{"compound": "Ge3MnSSe3", "space_group": "R3m, #160", "method": "DFT (PBEsol)", "remark": "doubtful: it includes the strain energy of another functional's geometry", "formation energy [eV per atom]": -0.30}
{"compound": "Ga2Li2SeTe3", "space_group": "Fmm2, #42", "method": "PW91", "remark": "doubtful: it includes the strain energy of another functional's geometry", "formation energy [eV per atom]": -0.58}